DFT results

rev-vdW-DF2 gives RuOsS4 [P21/c] a magnetization M of 0.0 μB/atom. DFT (r2SCAN) predicts that Hf2AuC [Cmcm] has a magnetization M of 0.0 μB/atom. r2SCAN+rVV10 gives InTa7Mo2N10 [P-6m2] a magnetization M of 0.0 μB/atom. hybrid DFT (HSE06) predicts that YbGa7Al7SiAs16 [C2] has a magnetization M of 0.0 μB/atom.